Q: What does DFT-r2SCAN give for IrPaLi (space group P4/nmm, tetragonal)?
A: The principal component of the electric field gradient at the iridium site is -52.9 ×10²¹ V/m², the iridium electric field gradient (EFG) asymmetry parameter is 0.00, the abs(CQ) for Ir is 1044 MHz and the highest NQR transition frequency for Ir is 522 MHz.

Q: What does DFT-r2SCAN give for the 193Ir Mössbauer spectrum of Ga3Ir (space group Imm2, orthorhombic)?
A: The ΔEQ(Ir) is 2.81 mm/s, the principal component of the electric field gradient at the iridium site is 17.5 ×10²¹ V/m² and the iridium electric field gradient (EFG) asymmetry parameter is 0.51.

Q: What does DFT-r2SCAN give for BaZnB2O5 (space group C2)?
A: The per-axis rms displacement of Ba atoms from equilibrium at 0 K is 0.039 angstrom, the per-axis rms displacement of Zn atoms from equilibrium at 0 K is 0.047 angstrom, the per-axis rms displacement of B atoms from equilibrium at 0 K is 0.055 angstrom and the per-axis rms displacement of O atoms from equilibrium at 0 K is 0.062 angstrom.

Q: What does r²SCAN with spin–orbit coupling give for CuYBaTeSe2 (space group Cmcm, orthorhombic) (remark: The undoped crystal's own electrons and holes change the coefficient by 10 μV/K or more up to 10¹⁸ per cm³ at 900 K, and the second set's often at heavier doping and lower temperature too. Those values hang on the gap, and on giving electrons and holes the same relaxation time. r2SCAN usually makes a gap too narrow. HSE06 gives these bands a gap of 1.32 eV)?
A: The intrinsic Seebeck coefficient along the a axis at 600 K is -5 uV/K.

Q: What does DFT-r2SCAN give for ZrIr2In7 (space group I4/mmm)?
A: The principal component of the electric field gradient at the iridium site is -4.85 ×10²¹ V/m² and the iridium electric field gradient (EFG) asymmetry parameter is 0.00.

Task: estimate the r²SCAN+rVV10 result for a hexagonal BaAgSb(11-20)/orthorhombic Sr3P4(100) junction.
Answer: work per unit area to separate the interface into two free surfaces 0.68 J/m2 and dipole-induced potential shift at the interface 0.06 eV

Q: What does r²SCAN+rVV10 with HSE06 band edges give for the cubic PbSe(100)/tetragonal RbN3(001) heterointerface (remark: this method missed its lab check)?
A: The conduction-band edge of PbSe above that of RbN3 is -2.74 eV.

Q: What does HSE06 with spin–orbit coupling give for p-type conduction in ordered CdSn0.5Si0.5As2 (space group I-42m, tetragonal)?
A: The maximum S²σ/τ at 300 K is 14 ×10¹⁰ W/(m K² s), the maximum S²σ/τ at 600 K is 42 ×10¹⁰ W/(m K² s) and the maximum S²σ/τ at 900 K is 71 ×10¹⁰ W/(m K² s).